Computed values

* ordered Hf₀.₅Zr₀.₅O₂ in Pc, no. 7, pair made of a lanthanum-on-zirconium substitution and a tungsten-on-hafnium substitution, polar orthorhombic phase, Hf and Zr in alternate (001) planes, charge -3, spin 1, about C1 symmetry, nucleus: W with 6 O at 2.07 to 2.29 Å and 1 Zr at 2.85 Å, part of the defect and with the most spin: HSE06 (remark: transition-metal guests' couplings missed their lab check; much of the isotropic part may be the PAW potential's error; the PAW potential made test molecules' isotropic parts too large; the orbital term is left out, and may be large; the isotropic part lacks core polarization; in a test radical the isotropic part was over 25% off the all-electron value) tungsten-183 principal hyperfine parameter of least magnitude -141 MHz, intermediate-magnitude principal value of A(¹⁸³W) -146 MHz, A(¹⁸³W) principal value (largest in magnitude) -155 MHz